Compound; System; Functional; Remark; Segregation energy relative to a substitutional site in bulk Si (negative = favorable segregation) [eV]
B substituting for Si at the Σ3 (111)[1-10] symmetric tilt grain boundary in diamond-cubic Si; substituting on the most compressed Si site, charge 0, one solute atom per 1.16 nm²; r²SCAN; "not checked against measurements; a carrier is delocalized, so it depends on the cell's size"; 0.00